formula  symmetry  method  remark  result
Er2Fe17C3  R-3m  DFT (r2SCAN)  -  net moment without 4f moments 41.82 μB per formula unit; magnetisation without 4f moments 1.79 T; spin polarisation at Fermi level percent without 4f moments 38
Tb₂CuB₈O₁₆  #14  r2SCAN+U  -  net moment without 4f moments 1 μB per formula unit; magnetisation without 4f moments 0.044 T
PmPuO4  R-3m  DFT (r2SCAN)  -  net moment without 4f moments 3 μB per formula unit; magnetisation without 4f moments 0.44 T
NdMn$_2$O$_5$  Pbam  r2SCAN+U  -  net moment without 4f moments 0.00 μB per formula unit
erbium orthoferrite  Pnma  r2SCAN+U  -  net moment without 4f moments 0.00 μB per formula unit
Nd$_3$CoAlS$_7$  P6$_3$  DFT (r2SCAN)  -  net moment without 4f moments 0.00 μB per formula unit
Cs$_2$Pm$_2$PuS$_6$  C2/m  r2SCAN+rVV10  -  net moment without 4f moments 0.00 μB per formula unit
Dy$_3$FeGaSe$_7$  P6$_3$  DFT (r2SCAN)  -  net moment without 4f moments 0.00 μB per formula unit
BaHoFe$_4$O$_7$  P1  r2SCAN+U  -  net moment without 4f moments 1 μB per formula unit; magnetisation without 4f moments 0.065 T
ErCrO3  Pnma  r2SCAN+U  -  net moment without 4f moments 0.00 μB per formula unit
Ba$_3$Ho$_2$OsO$_9$  P$\bar{3}$m1  DFT (r2SCAN)  4f levels left out  net moment without 4f moments 2 μB per formula unit; magnetisation without 4f moments 0.10 T; spin polarisation at Fermi level percent without 4f moments 100
TmNi2SbO6  R3  r2SCAN+U  -  net moment without 4f moments 0.00 μB per formula unit
TmMn$_6$Ge$_6$  P6/mmm  DFT (r2SCAN)  -  net moment without 4f moments 0.00 μB per formula unit
Tb$_2$MnGa$_6$  Fm$\bar{3}$m  DFT (r2SCAN)  -  net moment without 4f moments 2.58 μB per formula unit; magnetisation without 4f moments 0.18 T; spin polarisation at Fermi level percent without 4f moments 2
SmCrGe$_3$  P6$_3$/mmc  DFT (r2SCAN)  -  net moment without 4f moments 0.00 μB per formula unit
Ho$_5$Si$_3$B  P6$_3$/mcm  DFT (r2SCAN)  -  net moment without 4f moments 0.00 μB per formula unit
Dy3NiGaSe7  P63  DFT (r2SCAN)  -  net moment without 4f moments 0.00 μB per formula unit
Er2Ru2O7  Fd-3m  DFT (r2SCAN)  -  net moment without 4f moments 0.00 μB per formula unit
Er4I5  C2/m  r2SCAN+rVV10  -  net moment without 4f moments 0.00 μB per formula unit
Dy$_2$CuGe$_4$O$_{12}$  P$\bar{1}$  DFT (r2SCAN)  -  net moment without 4f moments 1 μB per formula unit; magnetisation without 4f moments 0.047 T
Th2Zn17-type Sm$_2$Fe$_{15}$Al$_2$  -  DFT (r2SCAN)  -  net moment without 4f moments 36.91 μB per formula unit; magnetisation without 4f moments 1.59 T; spin polarisation at Fermi level percent without 4f moments -51
SmMnB4  Pbam  DFT (r2SCAN)  -  net moment without 4f moments 0.00 μB per formula unit
Pr$_3$Al$_4$AmO$_{12}$  C2  DFT (r2SCAN)  -  net moment without 4f moments 6 μB per formula unit; magnetisation without 4f moments 0.33 T
Ho$_5$Ga$_3$  P4/ncc  DFT (r2SCAN)  -  net moment without 4f moments 0.00 μB per formula unit